When an O vacancy near the interface of SiO2 on Si0.75Ge0.25(110) strained to Si (0.1 Å into the Si0.75Ge0.25 from interface 1, total charge 0, reaction: Si-Si + H2O → Si-OH + H-Si) is calculated with HSE06 + transition-state theory with a kT/h prefactor (remark: one path at one site in one model; an end point may not be fully relaxed; not checked against measurements), the log10 of the forward rate constant (s⁻¹) from the ZPE-corrected barrier at 125 °C is -4.1, the log10 of the forward rate constant (s⁻¹) from the ZPE-corrected barrier at 400 °C is 3.1, the log10 of the reverse-reaction rate per second with zero-point vibrational energy correction, 125 °C is -11.6 and the log10 of the reverse-reaction rate per second with zero-point vibrational energy correction, 400 °C is -1.3. When near-interface V_O, SiO2 on Si-strained Si0.5Ge0.5(001) (0.9 Å into the Si0.5Ge0.5 from interface 1, total charge 0, reaction: Si-Si + HCl → Si-Cl + H-Si) is calculated with RPBE + transition-state theory with a kT/h prefactor (remark: one path at one site in one model; not checked against measurements), the log10 of the forward rate constant (s⁻¹) from the ZPE-corrected barrier at 125 °C is 6.6, the log10 of the forward rate constant (s⁻¹) from the ZPE-corrected barrier at 400 °C is 9.4, the log10 of the reverse-reaction rate per second with zero-point vibrational energy correction, 125 °C is -6.3 and the log10 of the reverse-reaction rate per second with zero-point vibrational energy correction, 400 °C is 1.8. We ran HSE06 + transition-state theory with a kT/h prefactor on a regular Si-O bond near the HfSiO4/Si(001) interface (0.1 Å into the Si from interface 1, the upper (001) face of Si against HfSiO4, total charge 0, reaction: Si-O + H2 → Si-H + H-O) (remark: one path at one site in one model; not checked against measurements) and found that its log10 of the forward rate constant (s⁻¹) from the ZPE-corrected barrier at 125 °C is -13.7, its log10 of the forward rate constant (s⁻¹) from the ZPE-corrected barrier at 400 °C is -2.6, its log10 of the reverse-reaction rate per second with zero-point vibrational energy correction, 125 °C is 0.6 and its log10 of the reverse-reaction rate per second with zero-point vibrational energy correction, 400 °C is 5.8.